According to rev-vdW-DF2, cyclo[CCCHCHCHCH] adsorbed on Mo(110) has a closest C(ads)–Mo(surf) contact of 2.20 angstrom and a r_max(C–C), adsorbate-internal bonds of 1.45 angstrom.